## ZrNbB4 (P6/mmm)
DFT-r2SCAN results
resistivity ρ at 300 K: 6.6 μΩ-cm

## YbGa (Cmcm, #63)
DFT-r2SCAN results
resistivity ρ at 300 K: 40.1 μΩ-cm

## ScZnSn (P6_3/mmc, #194)
DFT-r2SCAN results
resistivity ρ at 300 K: 25.6 μΩ-cm

## CaRh2 (Fd-3m, #227)
DFT-r2SCAN results
resistivity ρ at 300 K: 74.9 μΩ-cm